Calculated properties

Crystal & Symmetry & Case & Method & Remark & Result & observed \\
\hline
FrNa2P & Pmmn & (100) surface, 9.9 Å film & DFT (PBEsol) & - & γ_surf 0.4 J m-2 & - \\
Bi3SbAsSe2 & P-1 & - & PET-MAD-S 1.6 (machine-learned potential) & - & bulk elastic modulus 32 GPa & - \\
Mg2ScCu & I4/mmm & (100) surface, 8.9 Å film & HSE06 hybrid DFT & - & WF 3.4 eV & - \\
BaSr3S4 & P4/mmm & (110) surface, 15.2 Å film & r2SCAN+D3(BJ) & - & electron affinity 1.8 eV & - \\
MnFe2Ni(100) surface & I4/mmm & 3.5 Å thick & BEEF-vdW & - & density of states N(E) averaged over approximately E_F ± 0.2 eV 1.007 states/eV per atom; degree of spin polarisation around E_F -68.92 %; largest on-site spin moment 3.787 μB & - \\
Cu3Au-type CrPt3(311) surface & - & 4.7 Å thick & vdW-DF-cx & - & total magnetic moment per atom 0.6 μB per atom & - \\
CrPt5 & - & (010)-oriented film, ≈12-Å-thick layer & DFT (PBEsol) & - & total magnetic moment per atom 0.4 μB per atom & - \\
body-centered tetragonal Sn(101) surface & I4/mmm & 10.3 Å thick & HSE06 hybrid DFT & - & calculated band gap E_g 0.0 eV & bulk Sn (α, Fd-3m): band gap = 0.0 eV (300 K) \\
SrRh2B2N & I4/mmm & strontium-site calcium, 1 out of 5 & r2SCAN+D3(BJ)-ATM & - & density of states N(E) averaged over approximately E_F ± 0.4 eV 0.252 states/eV per atom & - \\
CdHg3ZnTe5 & Cm & neutral missing tellurium atom (site 2 of 5), 30-atom supercell, referenced to the pure elements & DFT (PBEsol) & - & E_form 1.5 eV & - \\
Sc3Zn2Ga & P4/mmm & - & DFT (PBEsol) & - & C33 113.1 GPa; C44 79.29 GPa; VRH Poisson's ratio 0.265; longitudinal sound velocity v_l (polycrystalline) 5.355 km s⁻¹; shear sound speed (polycrystalline) 3.027 km s⁻¹; Debye temperature from elastic constants 382.3 K & - \\
Pt3In2Sb & Cmcm & - & PET-MAD-S 1.6 (machine-learned potential) & - & ΔE_f -0.6 eV per atom & - \\
Li2Sn3PbCl10 & P1 & - & DFT (PBEsol) & - & mass per unit volume 3.573 g/cm^3; mean nearest-neighbour (NN) spacing 2.566 angstrom; cell parameter a 6.549 angstrom; b 7.838 angstrom; c 9.687 angstrom; mean bond length at the Sn site for 6-fold coordination 2.829 angstrom & - \\
MnZn2N3 & Cmc21 & - & HSE06 hybrid DFT & not the ground state & total magnetic moment per atom 0.3 μB per atom & - \\
VGe2O6(001) surface & C2/c & 5.2 Å thick & DFT (PBEsol) & - & total magnetic moment per atom 0.0 μB per atom & - \\
ordered Mg0.2Cd0.8O(110) surface & I4/mmm & 9.3 Å thick & HISS & doubtful: this k-mesh is coarse for a metal & valence band maximum below the vacuum level 5.6 eV & - \\